Simulation summary

| compound | case | method | remark | result |
|---|---|---|---|---|
| initial complex of Pt(CH2CHCH2)2 with AlCl3 on the gas-phase ligand-exchange pathway to Pt(CH2CHCH2)Cl + Al(CH2CHCH2)Cl2 | singlet | ωB97X-D3(BJ) | - | entropy with respect to the infinitely separated reactants (298 K, 1 bar) -171.7 J/(mol K); Pt···Al separation in the additional bonding contact between the reactants 2.51 Å; MBO of the extra Pt–Al bond between the two reactants 0.57; Σq_Hirshfeld (atoms of reactant 1) 0.39 e |
| entrance-channel complex of the gas-phase TaBr5 + CH3 → TaBr4 + CH3Br abstraction | doublet | ωB97X-D3(BJ) | - | entropy with respect to the infinitely separated reactants (298 K, 1 bar) -118.1 J/(mol K); Ta···C separation in the additional bonding contact between the reactants 2.83 Å; MBO of the extra Ta–C bond between the two reactants 0.41; Σq_Hirshfeld (atoms of reactant 1) -0.11 e; spin density summed over the first reactant's atoms 0.24 |
| product complex (PC) of MoOF4(g) + SiCl(OSiH3)3(g) → MoOClF3(g) + SiF(OSiH3)3(g) | singlet; second reactant: a molecular model of a chloride; surface modeled: silica | ωB97X-D3(BJ) | - | entropy with respect to the infinitely separated reactants (298 K, 1 bar) -183.5 J/(mol K); Σq_Hirshfeld (atoms of reactant 1) -0.01 e |
| precursor complex for the gas-phase Al(CH3)2Cl + SiCl2 → Al(SiCl3)(CH3)2 insertion | singlet | ωB97X-D3(BJ) | - | entropy with respect to the infinitely separated reactants (298 K, 1 bar) -176.7 J/(mol K); Al···Cl separation in the additional bonding contact between the reactants 2.31 Å; MBO of the extra Al–Cl bond between the two reactants 0.60; Σq_Hirshfeld (atoms of reactant 1) 0.01 e |
| NiCl2···H2O precursor complex on the gas-phase oxidative-addition pathway to NiH(OH)Cl2 | triplet | ωB97X-D3(BJ) | - | entropy with respect to the infinitely separated reactants (298 K, 1 bar) -112.9 J/(mol K); Σq_Hirshfeld (atoms of reactant 1) -0.23 e; spin density summed over the first reactant's atoms 1.94 |
| Al(CH3)2Cl·(CH3)2NNH2 adduct preceding gas-phase protolysis to Al(CH3N(CH3)NH)(CH3)2 and HCl | singlet | ωB97X-D3(BJ) | - | entropy with respect to the infinitely separated reactants (298 K, 1 bar) -191.1 J/(mol K); Σq_Hirshfeld (atoms of reactant 1) -0.31 e |
| intermediate in the gas-phase ligand metathesis MoF6 + AlCl3 → MoClF5 + AlCl2F | singlet, with both the old and the new bonds | ωB97X-D3(BJ) | - | entropy with respect to the infinitely separated reactants (298 K, 1 bar) -158.7 J/(mol K); Σq_Hirshfeld (atoms of reactant 1) 0.07 e |
| the product complex of the gas-phase reaction Hf(CH3O)(MeCp)2(CH3) + HOSiH2OSiH2OH → Hf(OSiH2OSiH2OH)(MeCp)2(CH3) + CH3OH | singlet; second reactant: a molecular model of a pair of neighbouring silanols; surface modeled: silica | ωB97X-D3(BJ) | - | entropy with respect to the infinitely separated reactants (298 K, 1 bar) -209.4 J/(mol K); Σq_Hirshfeld (atoms of reactant 1) 0.27 e |
| Mo(CO)5···CH3CH2I precursor complex on the gas-phase oxidative-addition pathway to Mo(C2H5)I(CO)5 | singlet | ωB97X-D3(BJ) | - | entropy with respect to the infinitely separated reactants (298 K, 1 bar) -161.1 J/(mol K); Σq_Hirshfeld (atoms of reactant 1) -0.22 e |
| product complex of the gas-phase ligand exchange WF6 + Al(N(CH3)2)3 → W(N(CH3)2)F5 + Al(N(CH3)2)2F | singlet | ωB97X-D3(BJ) | - | entropy with respect to the infinitely separated reactants (298 K, 1 bar) -166.7 J/(mol K); F···Al separation in the additional bonding contact between the reactants 1.80 Å; MBO of the extra F–Al bond between the two reactants 0.60; Σq_Hirshfeld (atoms of reactant 1) -0.21 e |
| pre-reaction complex of the gas-phase protolysis InF3 + HCl → InClF2 + HF | singlet | ωB97X-D3(BJ) | - | entropy with respect to the infinitely separated reactants (298 K, 1 bar) -113.7 J/(mol K); Σq_Hirshfeld (atoms of reactant 1) -0.22 e |
| reactant complex of the gas-phase insertion Si(CH3)3(N(CH3)2) + SiF2 → CH3N(CH3)Si(CH3)2SiF2CH3 | singlet | ωB97X-D3(BJ) | - | entropy with respect to the infinitely separated reactants (298 K, 1 bar) -190.1 J/(mol K); N···Si separation in the additional bonding contact between the reactants 2.08 Å; MBO of the extra N–Si bond between the two reactants 0.51; Σq_Hirshfeld (atoms of reactant 1) 0.31 e |
| intermediate of the gas-phase ligand exchange Pt(CH3)2(cod) + AlH3 → PtH(CH3)(cod) + AlH2(CH3) | singlet, with both the old and the new bonds; cod: 1,5-cyclooctadiene | ωB97X-D3(BJ) | - | entropy with respect to the infinitely separated reactants (298 K, 1 bar) -153.9 J/(mol K); Pt···Al separation in the additional bonding contact between the reactants 2.53 Å; MBO of the extra Pt–Al bond between the two reactants 0.37; Σq_Hirshfeld (atoms of reactant 1) 0.21 e |
| WF6·HN(CH3)2 adduct preceding gas-phase protolysis to W(N(CH3)2)F5 and HF | singlet | ωB97X-D3(BJ) | - | entropy with respect to the infinitely separated reactants (298 K, 1 bar) -175.3 J/(mol K); Σq_Hirshfeld (atoms of reactant 1) -0.28 e |
| initial complex of WOF4 with AlCl3 on the gas-phase ligand-exchange pathway to WOClF3 + AlCl2F | singlet | ωB97X-D3(BJ) | - | entropy with respect to the infinitely separated reactants (298 K, 1 bar) -168.3 J/(mol K); O···Al separation in the additional bonding contact between the reactants 1.82 Å; MBO of the extra O–Al bond between the two reactants 0.71; Σq_Hirshfeld (atoms of reactant 1) 0.00 e |
| pre-reaction complex of the gas-phase protolysis BBr3 + HCOOH → BBr2OCHO + HBr | singlet | ωB97X-D3(BJ) | - | entropy with respect to the infinitely separated reactants (298 K, 1 bar) -164.7 J/(mol K); Σq_Hirshfeld (atoms of reactant 1) -0.34 e |
| the product complex of the gas-phase reaction Hf(CH3)2Cp2 + HOSiH2OSiH2OH → Hf(OSiH2OSiH2OH)(CH3)2Cp + CpH | singlet; second reactant: a molecular model of a pair of neighbouring silanols; surface modeled: silica | ωB97X-D3(BJ) | - | entropy with respect to the infinitely separated reactants (298 K, 1 bar) -189.8 J/(mol K); Hf···O separation in the additional bonding contact between the reactants 2.47 Å; MBO of the extra Hf–O bond between the two reactants 0.26; Σq_Hirshfeld (atoms of reactant 1) 0.19 e |
| post-reactive complex for MoO2F2 + AlH(CH3)2 → MoH(O)2F + Al(CH3)2F (ligand exchange, gas phase) | singlet | ωB97X-D3(BJ) | - | entropy with respect to the infinitely separated reactants (298 K, 1 bar) -174.1 J/(mol K); O···Al separation in the additional bonding contact between the reactants 1.94 Å; MBO of the extra O–Al bond between the two reactants 0.51; Σq_Hirshfeld (atoms of reactant 1) -0.07 e |
| reactant complex of the gas-phase ligand exchange Ir(acac)(CO)2 + AlCl3 → IrCl(CO)2 + Al(acac)Cl2 | singlet; acac: acetylacetonate | ωB97X-D3(BJ) | - | entropy with respect to the infinitely separated reactants (298 K, 1 bar) -167.9 J/(mol K); Σq_Hirshfeld (atoms of reactant 1) 0.35 e |
| an intermediate of the gas-phase ligand exchange Rh(C2H4)2Cp + AlCl3 → Rh(C2H4)2Cl + AlCpCl2 | singlet, with both the old and the new bonds | ωB97X-D3(BJ) | - | entropy with respect to the infinitely separated reactants (298 K, 1 bar) -181.6 J/(mol K); Σq_Hirshfeld (atoms of reactant 1) 0.24 e |
| the reactant complex of the gas-phase ligand exchange NbBr5 + Al(CH3)3 → Nb(CH3)Br4 + Al(CH3)2Br | singlet | ωB97X-D3(BJ) | - | entropy with respect to the infinitely separated reactants (298 K, 1 bar) -159.5 J/(mol K); Σq_Hirshfeld (atoms of reactant 1) 0.28 e |
| post-reactive complex for Ga(CH3)3 + Al(C2H5)3 → Ga(C2H5)(CH3)2 + Al(C2H5)2(CH3) (ligand exchange, gas phase) | singlet | ωB97X-D3(BJ) | - | entropy with respect to the infinitely separated reactants (298 K, 1 bar) -203.0 J/(mol K); Ga···Al separation in the additional bonding contact between the reactants 2.54 Å; MBO of the extra Ga–Al bond between the two reactants 0.24; C···Al separation in the additional bonding contact between the reactants 2.13 Å; MBO of the extra C–Al bond between the two reactants 0.63; Σq_Hirshfeld (atoms of reactant 1) 0.13 e |
| the reactant complex of the gas-phase ligand exchange Ru(dmpd)2 + AlH3 → RuH(dmpd) + AlH2(dmpd) | singlet; dmpd: 2,4-dimethylpentadienyl | ωB97X-D3(BJ) | - | entropy with respect to the infinitely separated reactants (298 K, 1 bar) -149.5 J/(mol K); Ru···Al separation in the additional bonding contact between the reactants 2.89 Å; MBO of the extra Ru–Al bond between the two reactants 0.28; C···Al separation in the additional bonding contact between the reactants 2.75 Å; MBO of the extra C–Al bond between the two reactants 0.14; Σq_Hirshfeld (atoms of reactant 1) 0.39 e |
| intermediate of the gas-phase ligand exchange Ir(acac)(CO)2 + Al(CH3)2Cl → IrCl(CO)2 + Al(acac)(CH3)2 | singlet, with both the old and the new bonds; acac: acetylacetonate | ωB97X-D3(BJ) | - | entropy with respect to the infinitely separated reactants (298 K, 1 bar) -182.7 J/(mol K); Σq_Hirshfeld (atoms of reactant 1) 0.12 e |
| precursor complex for gas-phase formation of W(NH2NH)(OH)F4 by addition of WOF4 and N2H4 | singlet | ωB97X-D3(BJ) | - | entropy with respect to the infinitely separated reactants (298 K, 1 bar) -152.0 J/(mol K); Σq_Hirshfeld (atoms of reactant 1) -0.33 e |
| initial complex of RuCl2(CO)3 with Si2H6 on the gas-phase ligand-exchange pathway to RuHCl(CO)3 + SiH3SiH2Cl | singlet | ωB97X-D3(BJ) | - | entropy with respect to the infinitely separated reactants (298 K, 1 bar) -169.1 J/(mol K); Ru···Si separation in the additional bonding contact between the reactants 2.84 Å; MBO of the extra Ru–Si bond between the two reactants 0.25; Σq_Hirshfeld (atoms of reactant 1) 0.00 e |
| reactant complex of the gas-phase reaction Si(CH3)3(N(CH3)2) + Si(OH)3(Si(OH)3) → Si(CH3)3(Si(OH)3) + Si(OH)3(N(CH3)2) | singlet; second reactant: a molecular model of an oxygen vacancy, which is an Si-Si bond; surface modeled: silica | ωB97X-D3(BJ) | - | entropy with respect to the infinitely separated reactants (298 K, 1 bar) -186.5 J/(mol K); Σq_Hirshfeld (atoms of reactant 1) 0.13 e |
| reactant complex of the gas-phase oxygen transfer RhCl3 + N2O → RhOCl3 + N2 | singlet | ωB97X-D3(BJ) | a ground state's spin is unsure | entropy with respect to the infinitely separated reactants (298 K, 1 bar) -141.0 J/(mol K) |
| post-reaction complex of the abstraction ReCl5 + SiH3 → ReCl4 + SiH3Cl in the gas phase | quartet | ωB97X-D3(BJ) | - | entropy with respect to the infinitely separated reactants (298 K, 1 bar) -133.1 J/(mol K); Σq_Hirshfeld (atoms of reactant 1) -0.19 e; spin density summed over the first reactant's atoms 2.99 |
| reactant complex of the gas-phase ligand exchange Ni(tmeda)Cl2 + AlH3 → NiH(tmeda)Cl + AlH2Cl | triplet; tmeda: tetramethylethylenediamine | ωB97X-D3(BJ) | - | entropy with respect to the infinitely separated reactants (298 K, 1 bar) -148.6 J/(mol K); Σq_Hirshfeld (atoms of reactant 1) 0.34 e; spin density summed over the first reactant's atoms 2.00 |
| MoBr4···Si2H6 precursor complex on the gas-phase oxidative-addition pathway to Mo(SiH3)2Br4 | triplet | ωB97X-D3(BJ) | - | entropy with respect to the infinitely separated reactants (298 K, 1 bar) -142.2 J/(mol K); Mo···H separation in the additional bonding contact between the reactants 1.96 Å; MBO of the extra Mo–H bond between the two reactants 0.25; Σq_Hirshfeld (atoms of reactant 1) -0.01 e; spin density summed over the first reactant's atoms 1.97 |
| initial complex of MoO2Cl2 with AlH(CH3)2 on the gas-phase ligand-exchange pathway to MoH(O)2Cl + Al(CH3)2Cl | singlet | ωB97X-D3(BJ) | - | entropy with respect to the infinitely separated reactants (298 K, 1 bar) -180.6 J/(mol K); Mo···Al separation in the additional bonding contact between the reactants 2.86 Å; MBO of the extra Mo–Al bond between the two reactants 0.19; O···Al separation in the additional bonding contact between the reactants 1.95 Å; MBO of the extra O–Al bond between the two reactants 0.48; Σq_Hirshfeld (atoms of reactant 1) 0.08 e |